DFT results

Compound, Symmetry, Functional, Result
YZn3Ga, I4mm, r²SCAN, Y 4d PDOS at E_F (states/eV/Y atom) 0.83; Zn 3d PDOS at E_F (states/eV/Zn atom) 0.010; Ga 4s PDOS at E_F (states/eV/Ga atom) 0.029; Ga 4p PDOS at E_F (states/eV/Ga atom) 0.25
cubic La2Y2Au3, I213, r²SCAN, La 5d PDOS at E_F (states/eV/La atom) 1.28; La 4f PDOS at E_F (states/eV/La atom) 0.16; Y 4d PDOS at E_F (states/eV/Y atom) 1.25; Au 5d PDOS at E_F (states/eV/Au atom) 0.081